DFT results

| Compound | Symmetry | Functional | Remark | Result |
|---|---|---|---|---|
| NaBaH3 | Pnma | hybrid DFT (HSE06) | with a line 66% as strong at 59 cm⁻¹ | strongest Raman line above 50 cm⁻¹ in HSE06 542 cm⁻¹ |
| CH2O2F2·HF | P-1 | HSE06+D3 | relaxed again to an a axis 8% longer than its try's | strongest Raman line above 50 cm⁻¹ in HSE06 3251 cm⁻¹; scattering efficiency of the strongest Raman line above 50 cm⁻¹ in HSE06 45.3 10⁻⁹ per cm and steradian; scattering efficiency of all the Raman lines above 50 cm⁻¹, longitudinal ones aside, in HSE06 109.4 10⁻⁹ per cm and steradian; share of the strongest Raman line in the spectrum's area, in HSE06 41 %; highest vibration at Γ, without the longitudinal shift, in HSE06 3496 cm⁻¹ |
| CuCoO2 delafossite | - | hybrid DFT (HSE06) | with a line 95% as strong at 735 cm⁻¹ | strongest Raman line above 50 cm⁻¹ in HSE06 528 cm⁻¹ |
| triclinic SrGe2O5 | P-1, No. 2 | hybrid DFT (HSE06) | with a line 77% as strong at 282 cm⁻¹ | strongest Raman line above 50 cm⁻¹ in HSE06 530 cm⁻¹ |
| rhombohedral ZnBeSe2 | R3m, No. 160 | hybrid DFT (HSE06) | with a line 87% as strong at 77 cm⁻¹ | strongest Raman line above 50 cm⁻¹ in HSE06 207 cm⁻¹ |